Simulation summary

1. quartz (silicon dioxide) (P3₂21), complex formed by substitutional Al on the Si site and a Na interstitial defect (Al(Si)–Naᵢ), lowest formation energy configuration for each q: DD-r²SCAN (remark: the supercell may bias an open shell's anisotropy; not checked against measurements) slope of the formation energy with tensile biaxial strain in the (001) plane (charge +1, Fermi level at the valence band top) -106 meV/%, slope of the formation energy with tensile strain under uniaxial stress along [100] (charge +1, Fermi level at the valence band top, minimum over orientations) -73 meV/%, slope of the formation energy with tensile strain under uniaxial stress along [100] (charge +1, Fermi level at the valence band top, maximum over orientations) 7 meV/%
2. bixbyite indium sesquioxide, complex formed by substitutional Mg on the In site and substitutional N on the O site (MgIn–NO), lowest formation energy configuration for each q: DD-r²SCAN (remark: the supercell may bias an open shell's anisotropy; not checked against measurements) slope of the formation energy with tensile biaxial strain in the (001) plane (charge +1, Fermi level at the valence band top, minimum over orientations) -34 meV/%, slope of the formation energy with tensile biaxial strain in the (001) plane (charge +1, Fermi level at the valence band top, maximum over orientations) 69 meV/%, slope of the formation energy with tensile strain under uniaxial stress along [110] (charge +1, Fermi level at the valence band top, minimum over orientations) -17 meV/%, slope of the formation energy with tensile strain under uniaxial stress along [110] (charge +1, Fermi level at the valence band top, maximum over orientations) 65 meV/%
3. corundum (aluminium oxide), complex formed by substitutional Mg on the Al site and substitutional N on the O site (MgAl–NO), lowest formation energy configuration for each q: DD-r²SCAN (remark: the supercell may bias an open shell's anisotropy; not checked against measurements) slope of the formation energy with tensile biaxial strain in the (001) plane (charge +1, Fermi level at the valence band top) -194 meV/%, slope of the formation energy with tensile strain under uniaxial stress along [100] (charge +1, Fermi level at the valence band top, minimum over orientations) -101 meV/%, slope of the formation energy with tensile strain under uniaxial stress along [100] (charge +1, Fermi level at the valence band top, maximum over orientations) -49 meV/%
4. beta-Ga2O3 (C2/m), Si on Ga's site next to Zn on Ga's site, in its lowest form at each charge: DFT-HSE06 (remark: the supercell may bias an open shell's anisotropy; not checked against measurements) slope of the formation energy with tensile biaxial strain in the (001) plane (charge +1, Fermi level at the valence band top) -44 meV/%, slope of the formation energy with tensile strain under uniaxial stress along [100] (charge +1, Fermi level at the valence band top) -38 meV/%
5. periclase (magnesia), complex formed by substitutional N on the O site and substitutional Na on the Mg site (NO–NaMg), lowest formation energy configuration for each q: DFT-HSE06 (remark: the supercell may bias an open shell's anisotropy; not checked against measurements) slope of the formation energy with tensile biaxial strain in the (001) plane (charge 0, minimum over orientations) -126 meV/%, slope of the formation energy with tensile biaxial strain in the (001) plane (charge 0, maximum over orientations) -113 meV/%, slope of the formation energy with tensile strain under uniaxial stress along [110] (charge 0, minimum over orientations) -96 meV/%, slope of the formation energy with tensile strain under uniaxial stress along [110] (charge 0, maximum over orientations) -24 meV/%
6. tetragonal rutile stannic oxide, complex formed by substitutional Ta on the Sn site and substitutional Zn on the Sn site (TaSn–ZnSn), lowest formation energy configuration for each q: DFT-HSE06 (remark: the supercell may bias an open shell's anisotropy; not checked against measurements) slope of the formation energy with tensile biaxial strain in the (001) plane (charge +1, Fermi level at the valence band top) -26 meV/%, slope of the formation energy with tensile strain under uniaxial stress along [100] (charge +1, Fermi level at the valence band top, minimum over orientations) -10 meV/%, slope of the formation energy with tensile strain under uniaxial stress along [100] (charge +1, Fermi level at the valence band top, maximum over orientations) 0 meV/%
7. baddeleyite-type hafnium dioxide, complex formed by substitutional Nb on the Hf site and a F interstitial defect (Nb(Hf)–Fᵢ), lowest formation energy configuration for each q: DD-r²SCAN (remark: the supercell may bias an open shell's anisotropy; not checked against measurements) slope of the formation energy with tensile biaxial strain in the (001) plane (charge +1, Fermi level at the valence band top) 61 meV/%, slope of the formation energy with tensile strain under uniaxial stress along [100] (charge +1, Fermi level at the valence band top) 90 meV/%
8. hafnium orthosilicate (HfSiO₄) (I4₁/amd), complex formed by substitutional Y on the Hf site and a H interstitial defect (Y(Hf)–Hᵢ), lowest formation energy configuration for each q: DD-r²SCAN (remark: the supercell may bias an open shell's anisotropy; not checked against measurements) slope of the formation energy with tensile biaxial strain in the (001) plane (charge +1, Fermi level at the valence band top) -238 meV/%, slope of the formation energy with tensile strain under uniaxial stress along [100] (charge +1, Fermi level at the valence band top, minimum over orientations) -119 meV/%, slope of the formation energy with tensile strain under uniaxial stress along [100] (charge +1, Fermi level at the valence band top, maximum over orientations) -107 meV/%
9. ordered Hf₀.₅Zr₀.₅O₂ (Pc), complex formed by substitutional Sr on the Hf site and substitutional Ti on the Hf site (SrHf–TiHf), ordered alloy, lowest-energy configuration for each charge state: DFT-HSE06 (remark: the pair may not be bound; the supercell may bias an open shell's anisotropy; not checked against measurements) slope of the formation energy with tensile biaxial strain in the (001) plane (charge -4, Fermi level at the valence band top) -244 meV/%, slope of the formation energy with tensile strain under uniaxial stress along [100] (charge -4, Fermi level at the valence band top) 2 meV/%